DFT results

When Ca2NiRhN2 [Pmmm] is calculated with r2SCAN, the interband ε2 (3 eV) is 5.7 and the interband ε2 (5 eV) is 3.1.